* amorphous SiO2 with 4.1 OH per 100 Å² of surface, reaction O-H* + SiH3(NSi2H6) → O-SiH3* + disilazane, surface cell area 1.45 nm², p = 10 Pa: transition-state theory on ωB97M-V//r2SCAN+rVV10 (remark: r2SCAN+rVV10 missed its lab check on sticking probabilities; one patch of a glass that a learned potential made; the slab has a lower form) log10 of the net rate per site in s⁻¹, ignoring competing reactions (150 °C) -1.4, log10 of the net rate per site in s⁻¹, ignoring competing reactions (250 °C) -1.5, log10 of the net rate per site in s⁻¹, ignoring competing reactions (350 °C) -1.6, log10 of the net rate per site in s⁻¹, ignoring competing reactions (450 °C) -1.7
* bare Ru(0001), reaction C4H7O2* → C4H7O* + O* at a full inhibitor layer of butanoic acid (bound by nPrCOOH → C4H7O2* + ½ H2; 6.3 per nm²), 1.57 nm² cell: transition-state theory on optB88-vdW//r2SCAN+rVV10 (remark: r2SCAN+rVV10 missed its lab check on layers' densities and losses; faster ways of decomposing weren't searched; the product can fall back, so it assumes a further step that takes 1 s; the products may lie far above their lowest places) log10 of the net rate per site in s⁻¹, ignoring competing reactions (150 °C) -12.3, log10 of the net rate per site in s⁻¹, ignoring competing reactions (250 °C) -10.0, log10 of the net rate per site in s⁻¹, ignoring competing reactions (350 °C) -8.4, log10 of the net rate per site in s⁻¹, ignoring competing reactions (450 °C) -7.2
* a-Si3N4 surface bearing 4.3 NH2 groups and 4.3 NH groups per nm², reaction N-H* + Ru(tmm)(CO)3 → N-Ru(CO)3(tmm·H)* (Ru(tmm)(CO)3 = tricarbonyl(trimethylenemethane)ruthenium) at a full inhibitor layer of acetylacetone (enol) (bound by Hacac + NH2* → C5H7O2* + NH3; 3.4 per nm²), surface cell area 1.16 nm², p = 10 Pa: transition-state theory on optB88-vdW//r2SCAN+rVV10 (remark: not checked against measurements; from a constrained structure, not a true saddle; its edge-sharing tetrahedra may be unusually reactive; one patch of a glass that a learned potential made; the final products' energy is unknown; the slab has a lower form; with estimated vibrations) log10 of the net rate per site in s⁻¹, ignoring competing reactions (150 °C) -41.1, log10 of the net rate per site in s⁻¹, ignoring competing reactions (250 °C) -33.4, log10 of the net rate per site in s⁻¹, ignoring competing reactions (350 °C) -28.1
* amorphous Al2O3 with 7.2 OH per nm², reaction WF6 → WF5* + F* at a full inhibitor layer of acetic acid (bound by AcOH + OH* → C2H3O2* + H2O; 5.4 per nm²), 1.11 nm² cell, gas at 10 Pa: transition-state theory on HSE06-D3(BJ)//r2SCAN+rVV10 (remark: not checked against measurements; from a constrained structure, not a true saddle; one patch of a glass that a learned potential made; other bonds change too; the product can fall back, so it assumes a further step that takes 1 s; the reference layer relaxed to a lower form; the slab has a lower form; with estimated vibrations) log10 of the net rate per site in s⁻¹, ignoring competing reactions (250 °C) -17.2, log10 of the net rate per site in s⁻¹, ignoring competing reactions (400 °C) -16.3, log10 of the net rate per site in s⁻¹, ignoring competing reactions (550 °C) -15.7
* amorphous HfO2 with 6.7 OH per 100 Å² of surface, reaction Hf(NMe2)4 → HfC8H24N4(H)* (in which the surface's O-H bond parts, with what it took from the surface in brackets; Hf(NMe2)4 = tetrakis(dimethylamido)hafnium) at a full inhibitor layer of trichloro(propyl)silane (bound by Si(nPr)Cl3 + H* → SiC3H7Cl2* + HCl; 2.5 per nm²), surface cell area 1.19 nm², p = 10 Pa: transition-state theory on ωB97M-V//r2SCAN+rVV10 (remark: not checked against measurements; one patch of a glass that a learned potential made; the product can fall back, so it assumes a further step that takes 1 s; with estimated vibrations) log10 of the net rate per site in s⁻¹, ignoring competing reactions (150 °C) -13.9, log10 of the net rate per site in s⁻¹, ignoring competing reactions (250 °C) -15.2, log10 of the net rate per site in s⁻¹, ignoring competing reactions (350 °C) -16.1
* amorphous TiO2 with 4.1 OH per 100 Å² of surface, reaction O-H* + MoO2Cl2 → O-MoO2Cl* + HCl at a full inhibitor layer of ethanol (bound by EtOH + OH* → C2H5O* + H2O; 4.1 per nm²), less one molecule per cell,, surface cell area 1.46 nm², p = 10 Pa: transition-state theory on ωB97M-V//r2SCAN+rVV10 (remark: not checked against measurements; from a constrained structure, not a true saddle; one patch of a glass that a learned potential made; the products lie above the transition state; with estimated vibrations) log10 of the net rate per site in s⁻¹, ignoring competing reactions (250 °C) -0.2, log10 of the net rate per site in s⁻¹, ignoring competing reactions (400 °C) 0.3, log10 of the net rate per site in s⁻¹, ignoring competing reactions (550 °C) 0.4
* bare W(110) surface, reaction Ru(tmm)(CO)3 → C7H5O3Ru* + H* (by C-H scission; Ru(tmm)(CO)3 = tricarbonyl(trimethylenemethane)ruthenium) at a full inhibitor layer of butylphosphonic acid (bound by BuPO3H2 → PC4H10O3* + ½ H2; 5.4 per nm²), less one molecule per cell,, surface cell area 1.48 nm², p = 10 Pa: transition-state theory on rev-vdW-DF2//r2SCAN+rVV10 (remark: not checked against measurements; an unconfirmed saddle; assumes that the H is carried off; the reference layer relaxed to a lower form; with estimated vibrations) log10 of the net rate per site in s⁻¹, ignoring competing reactions (150 °C) -21.8, log10 of the net rate per site in s⁻¹, ignoring competing reactions (250 °C) -18.3, log10 of the net rate per site in s⁻¹, ignoring competing reactions (350 °C) -15.9